- amorphous SiO2 with 4.1 OH per nm², bis(ethylcyclopentadienyl)ruthenium adsorbed on a full inhibitor layer of 1,2,4-triazole (bound by triazole + OH* → C2H2N3* + H2O; 3.4 per nm²), 1.45 nm² cell, gas at 10 Pa: transition-state theory on ωB97M-V//r2SCAN+rVV10 (remark: not checked against measurements; one patch of a glass that a learned potential made; the slab has a lower form; with estimated vibrations) base-10 logarithm of the equilibrium fractional coverage of the intact adsorbate at 250 °C, without reactions -6.6
- Mo native oxide, modeled as a-MoO3 with 4.1 OH/nm², HfCl4 adsorbed on a full inhibitor layer of 3-hexyne (bound by hexyne + H* → C6H11*; 2.7 per nm²), 1.46 nm² cell, gas at 10 Pa: transition-state theory on HSE06-D3(BJ)//r2SCAN+rVV10 (remark: not checked against measurements; one patch of a glass that a learned potential made; with estimated vibrations) base-10 logarithm of the equilibrium fractional coverage of the intact adsorbate at 250 °C, without reactions -4.6
- amorphous Ta2O5 with 4.7 OH/nm², bis(ethylbenzene)molybdenum adsorbed, 1.27 nm² cell, gas at 10 Pa: transition-state theory on r2SCAN+rVV10 (remark: not checked against measurements; crowded by its periodic images; one patch of a glass that a learned potential made; the slab has a lower form) base-10 logarithm of the equilibrium fractional coverage of the intact adsorbate at 250 °C, without reactions -2.0
- bare Ru(0001), tricarbonyl(1,3-cyclohexadiene)ruthenium adsorbed on a full inhibitor layer of acetic acid (bound by AcOH → C2H3O2* + ½ H2; 7.6 per nm²), less one molecule per cell,, 1.57 nm² cell, gas at 10 Pa: transition-state theory on r2SCAN+rVV10 (remark: not checked against measurements; with estimated vibrations) base-10 logarithm of the equilibrium fractional coverage of the intact adsorbate at 250 °C, without reactions -9.9
- amorphous HfO2 with 6.7 OH/nm², tetrakis(dimethylamido)hafnium adsorbed on a full inhibitor layer of bis(dimethylamino)dimethylsilane (bound by SiMe2(NMe2)2 + H* → SiC4H12N* + C2H7N; 1.7 per nm²), 1.19 nm² cell, gas at 10 Pa: transition-state theory on r2SCAN+rVV10 (remark: not checked against measurements; one patch of a glass that a learned potential made; with estimated vibrations) base-10 logarithm of the equilibrium fractional coverage of the intact adsorbate at 250 °C, without reactions -7.4
- bare tungsten(110), (1-ethyl-1,4-cyclohexadiene)(ethylbenzene)ruthenium adsorbed, 1.13 nm² cell, gas at 10 Pa: transition-state theory on optB88-vdW//r2SCAN+rVV10 (remark: not checked against measurements; crowded by its periodic images; the adsorbed molecule has a nearly broken bond) base-10 logarithm of the equilibrium fractional coverage of the intact adsorbate at 250 °C, without reactions 0.0
- a-Si3N4 with 4.3 NH2/nm² and 4.3 NH/nm², MoO2Br2 adsorbed on a full inhibitor layer of acetic acid (bound by AcOH + NH2* → C2H3O2* + NH3; 4.3 per nm²), less one molecule per cell,, 1.16 nm² cell, gas at 10 Pa: transition-state theory on HSE06-D3(BJ)//r2SCAN+rVV10 (remark: not checked against measurements; one patch of a glass that a learned potential made; the slab has a lower form; with estimated vibrations) base-10 logarithm of the equilibrium fractional coverage of the intact adsorbate at 400 °C, without reactions -2.6
- bare cobalt(0001), HfCl4 adsorbed on a full inhibitor layer of aniline (bound by aniline → C6H6N* + ½ H2; 2.0 per nm²), less one molecule per cell,, 1.47 nm² cell, gas at 10 Pa: transition-state theory on rev-vdW-DF2//r2SCAN+rVV10 (remark: not checked against measurements; with estimated vibrations) base-10 logarithm of the equilibrium fractional coverage of the intact adsorbate at 250 °C, without reactions 0.0
- TiN(100) (clean surface), MoO2Cl2 adsorbed on a full inhibitor layer of diethyl sulfide (bound by Et2S → C2H5S* + C2H5*; 2.2 per nm²), less one molecule per cell,, 1.78 nm² cell, gas at 10 Pa: transition-state theory on optB88-vdW//r2SCAN+rVV10 (remark: not checked against measurements; with estimated vibrations) base-10 logarithm of the equilibrium fractional coverage of the intact adsorbate at 400 °C, without reactions 0.0
- bare copper(111), trimethylaluminium adsorbed on a full inhibitor layer of butanethiol (bound by BuSH → C4H9S* + ½ H2; 6.1 per nm²), 1.48 nm² cell, gas at 10 Pa: transition-state theory on optB88-vdW//r2SCAN+rVV10 (remark: not checked against measurements; with estimated vibrations) base-10 logarithm of the equilibrium fractional coverage of the intact adsorbate at 250 °C, without reactions -8.1
- amorphous TiO2 with 4.1 OH per nm², acetylacetone (enol) adsorbed, 1.46 nm² cell, gas at 10 Pa: transition-state theory on optB88-vdW//r2SCAN+rVV10 (remark: not checked against measurements; one patch of a glass that a learned potential made) base-10 logarithm of the equilibrium fractional coverage of the intact adsorbate at 250 °C, without reactions -3.5
- bare molybdenum(110), MoOCl4 adsorbed on a full inhibitor layer of bis(dimethylamino)dimethylsilane (bound by SiMe2(NMe2)2 → SiC6H17N2* + ½ H2; 2.0 per nm²), 1.54 nm² cell, gas at 10 Pa: transition-state theory on optB88-vdW//r2SCAN+rVV10 (remark: not checked against measurements; the adsorbed precursor is ionized, so this holds only at about one per cell; with estimated vibrations) base-10 logarithm of the equilibrium fractional coverage of the intact adsorbate at 400 °C, without reactions 0.0
- amorphous InGaZnO4 with 6.9 OH/nm², bis(ethylcyclopentadienyl)ruthenium adsorbed on a full inhibitor layer of (dimethylamino)trimethylsilane (bound by SiMe3(NMe2) + H* → SiC3H9* + C2H7N; 3.4 per nm²), 1.16 nm² cell, gas at 10 Pa: transition-state theory on r2SCAN+rVV10 (remark: not checked against measurements; crowded by its periodic images; one patch of a glass that a learned potential made; the slab has a lower form; with estimated vibrations) base-10 logarithm of the equilibrium fractional coverage of the intact adsorbate at 250 °C, without reactions -8.5
- Ge(100)-(2×1) with two H per dimer, one on each dimer atom, methylsilane adsorbed, 1.28 nm² cell, gas at 10 Pa: transition-state theory on HSE06-D3(BJ)//r2SCAN+rVV10 (remark: not checked against measurements) base-10 logarithm of the equilibrium fractional coverage of the intact adsorbate at 250 °C, without reactions -7.9
- Cu2O(100) slab with 5.6 bridge-bonded OH per nm² (native Cu oxide model), H2O adsorbed on a full inhibitor layer of butylphosphonic acid (bound by BuPO3H2 + OH* → PC4H10O3* + H2O; 5.6 per nm²), 1.43 nm² cell, gas at 10 Pa: transition-state theory on r2SCAN+rVV10 (remark: this method missed its lab check on layers' densities and losses) base-10 logarithm of the equilibrium fractional coverage of the intact adsorbate at 250 °C, without reactions -8.3
- amorphous Al2O3 with 7.2 OH/nm², H2O adsorbed on a full inhibitor layer of acetic acid (bound by AcOH + OH* → C2H3O2* + H2O; 5.4 per nm²), 1.11 nm² cell, gas at 10 Pa: transition-state theory on ωB97M-V//r2SCAN+rVV10 (remark: r2SCAN+rVV10 missed its lab check on layers' densities and losses; one patch of a glass that a learned potential made; the slab has a lower form) base-10 logarithm of the equilibrium fractional coverage of the intact adsorbate at 250 °C, without reactions -4.1
- amorphous WO3 with an OH density of 4.1 nm⁻², as a model of native W oxide, H2 adsorbed, 1.46 nm² cell, gas at 10 Pa: transition-state theory on r2SCAN+rVV10 (remark: not checked against measurements; one patch of a glass that a learned potential made) base-10 logarithm of the equilibrium fractional coverage of the intact adsorbate at 250 °C, without reactions -8.1
- AlN(0001) with 3/4 ML NH2 and 1/4 ML NH3 on the top-layer Al atoms, tricarbonyl(cycloheptatriene)molybdenum adsorbed, 1.00 nm² cell, gas at 10 Pa: transition-state theory on optB88-vdW//r2SCAN+rVV10 (remark: not checked against measurements; the polar slab has an unscreened field) base-10 logarithm of the equilibrium fractional coverage of the intact adsorbate at 250 °C, without reactions -6.7